(110) Al2CoRu surface (P4/mmm), thickness t = 6.2 Å / PBEsol / net spin moment: 0.16 μB per atom